| Formula | Space group | Case | Functional | Remark | Result | expt. |
|---|---|---|---|---|---|---|
| L12 Cu3Au | Pm-3m | - | r²SCAN | not checked against measurements | electron-phonon interaction constant lambda 0.154; transport electron-phonon coupling constant λ$_{tr}$ 0.160; logarithmically averaged phonon energy ħω_log 13.7 meV | electron–phonon coupling constant = 0.13 (ordered, 4.2 K, ordered (annealed) alloy, point-contact lambda derived from spectra, point-contact spectroscopy) |
| the reaction RhCp(CO)2* → Rh(cyclo[CCHCHCHCH])(CO)2* + H* on Rh(111) | - | - | rev-vdW-DF2 | it probably has a faster way to split | length of the breaking C-H bond in the transition state 1.58 angstrom; ν‡ (magnitude of the imaginary frequency, fixed slab) 774 cm⁻¹; Bader charge on the adsorbate in the transition state (net) -0.49 e; ZPE correction to the forward barrier -0.24 eV | - |
| gas-phase reaction CoCp(CO)2 + Si(OH)4 → Co(OSi(OH)3)(CO)2 + CpH | - | second reactant: a molecular model of a silanol, in a model with no Si-H; surface modeled: silica | r2SCAN-D4//ωB97X-D3(BJ) | not checked against measurements; the new group bends back onto the metal, which a surface may not allow | H(products) − H(reactants) at 298 K 134.0 kJ mol⁻¹ | - |
| titanium disilicide | Fddd, No. 70 | In$_\text{Ti}$, axes labelled so that c > b > a | PBEsol + defect scattering theory | not checked against measurements | average residual resistivity per at.% over crystal directions, dilute limit 39.2 μΩ cm per at.% | - |
| amorphous InGaZnO$_4$ cooled from the melt at 3 K/ps | - | Ga atom (bonded to 4 O; 3.41 Å from the defect) at interstitial H (charge -1; as a hydroxyl; nearest metals Ga at 2.4 Å, In at 2.4 Å, Zn at 2.4 Å, In at 2.7 Å and Ga at 3.4 Å) | r²SCAN | such values missed their lab check; a learned potential made the glass; metals trap two of the electrons, and in HSE06 such forms are almost never as stable as charge +1; includes a lasting rearrangement of the glass | ⁷¹Ga C_Q 13.1 MHz; asymmetry parameter η of the electric field gradient tensor 0.66 | - |
| non-crystalline In–Ga–Zn oxide with [In]:[Ga]:[Zn] = 2:1:1 | - | Ga atom (bonded to 4 O; 2.24 Å from the defect) at an O vacancy holding one H (charge +1; as H on metal; the missing O was bonded to 1 In, 1 Ga and 2 Zn; nearest metals In at 1.9 Å, Zn at 2.0 Å, Zn at 2.1 Å, Ga at 2.2 Å and Ga at 3.6 Å) | LAK on r2SCAN geometries | such values missed their lab check; a learned potential made the glass | ⁷¹Ga C_Q -14.7 MHz | - |
| O vacancy with added F near the interface of HfO2/SiO2 on Si0.75Ge0.25(001) strained to Si | - | 0.1 Å inside the amorphous SiO$_2$ layer, measured from interface 1 with the upper (001) face of Si$_{0.75}$Ge$_{0.25}$ | HSE06 | one site in one model; not checked against measurements | binding energy (positive if bound) relative to interstitial F 6.5 Å into the Si0.75Ge0.25 (Fermi level at the VBM of Si0.75Ge0.25) 1.41 eV; binding energy (positive if bound) relative to interstitial F 6.5 Å into the Si0.75Ge0.25 (Fermi level at mid-gap of Si0.75Ge0.25) 1.41 eV; binding energy (positive if bound) relative to interstitial F 6.5 Å into the Si0.75Ge0.25 (Fermi level at the CBM of Si0.75Ge0.25) 1.62 eV | - |
| InAs (space group F-43m) doped with 5.6×10²⁰ cm⁻³ C occupying 3.12% of the As sublattice | - | neutral dopants in a periodic supercell, lattice constants fixed at the undoped r2SCAN+rVV10 values, without SOC | HSE06 on r2SCAN geometries | this method missed its lab check | ΔE$_{BM}$ (pristine host, rigid-band model, equal hole density) 0.387 eV; rigid-band optical mass of the undoped host at the same hole density 0.450 m_0; bare plasma frequency ω$_p$ of the pristine host under rigid-band p-type doping to the same carrier density 1.30 eV | - |
| zinc-blende Ge$_{0.5}$Si$_{0.5}$ | - | Er$_\text{Si}$, ordered model, q = +1, Er relaxed off-site, without phonon–carrier scattering, n$_{def}$ = 1×10²⁰ cm⁻³ | r2SCAN + T-matrix and Boltzmann transport | this method missed its lab check on dopants that give free carriers; rough, as its electronic state depends on the k-points; the real, disordered material conducts heat much less well; sensitive to a small gap between the defect's levels | average inverse relaxation time for phonon-defect scattering at 0.5 THz 0.13 ns⁻¹; average inverse relaxation time for phonon-defect scattering at 1 THz 10 ns⁻¹; average inverse relaxation time for phonon-defect scattering at 1.5 THz 85 ns⁻¹; average inverse relaxation time for phonon-defect scattering at 2 THz 48 ns⁻¹; average inverse relaxation time for phonon-defect scattering at 3 THz 130 ns⁻¹; average inverse relaxation time for phonon-defect scattering at 4 THz 110 ns⁻¹ | - |
| reactant complex (RC) for SiCl$_3$(CH$_2$CH$_2$CH$_3$) + Si(OH)(OSiH$_3$)$_3$ → Si(OSiH$_3$)$_3$(OSiCl$_2$(CH$_2$CH$_2$CH$_3$)) + HCl (gas phase) | - | singlet; second reactant: a molecular model of a lone silanol; surface modeled: silica | PBE0-D3(BJ)//ωB97X-D3(BJ) | not checked against measurements | ΔH_298 with respect to the isolated reactants -25.6 kJ mol⁻¹ | - |
| bare Mo(110) | - | B atom (bonded to 3 Cl, and to 3 Mo of the surface) of intact adsorbed BCl3, coverage 0.89 per nm² | RPBE ΔSCF on r2SCAN+rVV10 geometries | its lab check passed, but had no case like this; at best metastable, as a reacted form is lower | B 1s core-level binding energy relative to E$_F$ (calibrated against one experimental peak) 191.97 eV | - |
| gallium arsenide | - | (V$_\text{As}$–V$_\text{Ga}$) defect complex, charge -1, spin 1/2, about Cs symmetry, nucleus: As with 4 Ga at 2.45 to 2.46 Å, 6.22 Å from the atom with the most spin | PBEsol on HSE06 geometries | this charge is never the stable one | ⁷⁵As nuclear quadrupole coupling constant -4.43 MHz; N↑ − N↓ in the atom's Voronoi cell 0.016 electrons | - |
| HfO$_2$ in the orthorhombic Pbcn structure with 25% Zr substitution on the cation sublattice | - | zero pressure, one Hf$_{24}$Zr$_8$O$_{64}$ SQS | r2SCAN+rVV10 | - | shortest pseudocubic lattice parameter 4.923 angstrom; pseudocubic lattice parameter b$_{pc}$, with a$_{pc}$ ≤ b$_{pc}$ ≤ c$_{pc}$ 5.207 angstrom; length of the longest pseudocubic cell edge 5.708 angstrom | - |
| substitutional Re on the Pt site in freestanding 1T-PtSe$_2$ monolayer | - | - | rev-vdW-DF2 | such values missed their lab check | trap level E$_t$ − E$_v$ (+/0) 0.13 eV; trap depth E$_c$ − E$_t$ (+/0) 1.17 eV; Fermi-level position of the +1/0 charge-state transition, with the vacuum level as zero -5.73 eV; trap level E$_t$ − E$_v$ (0/−) 1.37 eV; trap depth E$_c$ − E$_t$ (0/−) -0.07 eV; Fermi-level position of the 0/-1 charge-state transition, with the vacuum level as zero -4.49 eV | - |
| the reaction HCO* → CO* + H* on Ni/Si-terminated NiSi(010) (axes b < a < c) | - | - | rev-vdW-DF2 | not checked against measurements | ΔE$_{rxn}$ (species adsorbed separately) 0.34 eV | - |
| NiPdGe | P4/nmm, No. 129 | geometry optimized at the r²SCAN level | PBEsol | - | Sharvin conductance per unit area through the (001) plane 0.248 ×10¹⁵ S/m²; Sharvin conductance per unit area through the (100) plane 0.293 ×10¹⁵ S/m²; Sharvin conductance per unit area through the (110) plane 0.286 ×10¹⁵ S/m²; Sharvin conductance per unit area through the (101) plane 0.284 ×10¹⁵ S/m²; Sharvin conductance per unit area through the (111) plane 0.275 ×10¹⁵ S/m² | - |